DFT results

The S-H pair (S_O–H_i) in m-HfO2 (O site with 3 Hf ligands, mean bond length 2.08 Å, net spin moment 0 μB when the charge is +1 and 1 μB when it is 0) was studied in DD-r²SCAN (remark: one charge is never the lowest (negative U); from an extrapolated curve; such barriers missed their lab check, and real ones can be far lower), where its classical electron capture barrier at charge +1 from the configuration coordinate diagram equals 0.01 eV and its nonradiative electron capture barrier in the Marcus approximation, charge state +1 before capture equals 0.02 eV.
Within transition-state theory on ωB97M-V//r²SCAN+rVV10, the reaction O-Mn(EtCp)* + H2 → O-MnH* + EtCpH (co-reactant's ligand exchange; following O-H* + Mn(EtCp)2 → O-Mn(EtCp)* + EtCpH; the grafted Mn is bonded to one O and one OH of the surface) on α-cristobalite SiO2(101) surface with a single-silanol density of 4.9 nm⁻² (1.63 nm² supercell) (remark: r2SCAN+rVV10 missed its lab check on barriers; the products lie above the transition state) is found to have a log10(rate/s⁻¹) per free site from the gas at 1 Torr, 100 °C of -11.9, a log10(rate/s⁻¹) per free site from the gas at 1 Torr, 200 °C of -8.6, a log10(rate/s⁻¹) per free site from the gas at 1 Torr, 300 °C of -6.4 and a log10(rate/s⁻¹) per free site from the gas at 1 Torr, 400 °C of -4.9.